Calculated properties

With LAK on r2SCAN geometries, we obtain for an O atom (bonded to 1 In, 1 Ga and 1 Zn; 2.00 Å from the defect) at an O vacancy holding two H (charge +2; as one H on metal and a hydroxyl; the missing O was bonded to 1 In, 1 Ga and 1 Zn; nearest metals Ga at 1.6 Å, Zn at 2.0 Å, Zn at 3.0 Å, In at 3.0 Å and In at 3.6 Å) in low-density a-InGaZnO4 model with ρ = 5.24 g·cm⁻³ (remark: such values missed their lab check; a learned potential made the glass) a ¹⁷O QCC (C_Q) of 3.65 MHz.